Calculated properties

Task: estimate the rev-vdW-DF2//r2SCAN+rVV10 result for the reaction Hf(NEtMe)4 → Hf(NEtMe)3* + NEtMe* (Hf(NEtMe)4 = tetrakis(ethylmethylamido)hafnium) at a full inhibitor layer of trimethoxy(propyl)silane (bound by Si(nPr)(OMe)3 → SiC5H13O2* + CH2O* + ½ H2; 2.0 per nm²) on pristine W(110) (1.48 nm² of surface per supercell) (remark: not checked against measurements; from a constrained structure, not a true saddle; the inhibitors move aside, over an unknown barrier).
Answer: apparent barrier (transition state vs. separated reactants) 3.38 eV, E_TS − E_IS, with the adsorbed state as initial state (IS) 4.24 eV and increase in TS energy caused by the inhibitor, relative to the uninhibited surface, each at its best site 6.08 eV

Task: estimate the rev-vdW-DF2 on r2SCAN+rVV10 geometries result for the reaction Si-F + H2 → Si-H + HF of one molecule with one Si-F bond in 7 at.% F-doped silica glass (SiOF) modeled as Si₃₆F₈O₆₈ (evaluated at one typical 1.58 Å bond, with the attacked Si centre forming one Si–F bond (1.58 Å) and three Si–O bonds (1.60, 1.61, 1.61 Å), and the displaced F linked to 1 Si) (remark: barely checked against measurements; the glass is a bond-switching model; probably about 0.2 eV too low, to judge by coupled cluster on molecules).
Answer: E(TS) − E(free molecule) − E(empty glass) 2.46 eV and activation energy relative to the molecule's lowest-energy state next to the bond 2.57 eV

Q: What does optB88-vdW//r2SCAN+rVV10 give for the reaction N-H* + HfCp(NMe2)3 → N-Hf(C5H5)(NMe2)2* + HNMe2 (HfCp(NMe2)3 = (cyclopentadienyl)tris(dimethylamido)hafnium) at a full inhibitor layer of butyltrihydroxysilane (bound by Si(nBu)(OH)3 + NH2* → SiC4H11O3* + NH3; 3.4 per nm²) on amorphous Si₃N₄ film surface with NH₂ and NH site densities of 4.3 and 4.3 nm⁻², respectively (1.16 nm² of surface per supercell) (remark: not checked against measurements; from a constrained structure, not a true saddle; its edge-sharing tetrahedra may be unusually reactive; one patch of a glass that a learned potential made; the slab has a lower form)?
A: The apparent barrier (transition state vs. separated reactants) is 6.08 eV, the E_TS − E_IS, with the adsorbed state as initial state (IS) is 7.12 eV and the increase in TS energy caused by the inhibitor, relative to the uninhibited surface, each at its best site is 6.70 eV.

Q: What does r2SCAN+rVV10 give for the reaction O-H* + SiH(NMe2)3 → O-SiH(NMe2)2* + HNMe2 (first ligand exchange) on hydroxylated monoclinic ZrO2(-111), with 4.5 bridging OH per nm² (1.33 nm² cell) (remark: this method missed its lab check on barriers)?
A: The apparent activation energy (TS relative to the separated reactants) is -0.53 eV, the ΔE‡_rev (adsorbed products) is 0.69 eV and the overall barrier height, largest energy difference between any state and a later, higher one, counting desorption is 0.58 eV.

Q: What does r2SCAN on r2SCAN+rVV10 geometries give for the reaction Si-O + H2O → Si-OH + H-O of one molecule with one Si-O bond in Si₂N₂O (amorphous) (local geometry of one 1.67 Å bond selected for low product-state energy: target Si linked to 2 O and 2 N, outgoing O to 2 Si with a bridging angle of 89°) (remark: barely checked against measurements; a learned potential made the glass; probably about 0.2 eV too low, to judge by coupled cluster on molecules; the highest of 2 saddles)?
A: The E(TS) − E(free molecule) − E(empty glass) is 1.60 eV and the activation energy relative to the molecule's lowest-energy state next to the bond is 1.30 eV.

Q: What does optB88-vdW//r2SCAN+rVV10 give for the reaction N-H* + Mo(C6H6)2 → N-Mo(C6H6)(C6H6·H)* on AlN(0001) fully covered by NH₂ and NH₃ in a 3:1 ratio, one per top Al site (1.00 nm² of surface per supercell) (remark: r2SCAN+rVV10 missed its lab check on barriers; a lower path may exist; a structure isn't fully relaxed; the polar slab has an unscreened field)?
A: The apparent barrier (transition state vs. separated reactants) is 2.65 eV.

Task: estimate the optB88-vdW//r2SCAN+rVV10 result for the reaction [C5H13O2Si]* + Ru(tmm)(CO)3 → [C5H13O2Si]Ru(tmm)(CO)2* + CO (Ru(tmm)(CO)3 = tricarbonyl(trimethylenemethane)ruthenium) at a full inhibitor layer of trimethoxy(propyl)silane (bound by Si(nPr)(OMe)3 + H* → SiC5H13O2* + CH4O; 2.8 per nm²), less one molecule per cell, on amorphous SiO₂ surface with an OH density of 4.1 nm⁻² (1.45 nm² of surface per supercell) (remark: not checked against measurements; an unconfirmed saddle; one patch of a glass that a learned potential made; the slab has a lower form).
Answer: apparent barrier (transition state vs. separated reactants) 1.04 eV and E_TS − E_IS, with the adsorbed state as initial state (IS) 2.13 eV

Q: What does HSE06-D3(BJ)//r2SCAN+rVV10 give for the reaction O-[C3H9Si]* + Hf(NMe2)4 → O-Hf(NMe2)3* + [C3H9Si]NMe2 (Hf(NMe2)4 = tetrakis(dimethylamido)hafnium) at a full inhibitor layer of (diethylamino)trimethylsilane (bound by SiMe3(NEt2) + H* → SiC3H9* + C4H11N; 2.5 per nm²), less one molecule per cell, on amorphous HfO2 with 6.7 OH per nm² (1.19 nm² cell) (remark: not checked against measurements; an unconfirmed saddle; one patch of a glass that a learned potential made; other bonds change too)?
A: The apparent barrier (transition state vs. separated reactants) is 0.30 eV and the E_TS − E_IS, with the adsorbed state as initial state (IS) is 1.55 eV.